DFT results

* Sc₃InSeTe₅ (R3m, no. 160): rVV10 (remark: without LO-TO splitting) maximum zone-center phonon frequency (no LO-TO splitting) 239 1/cm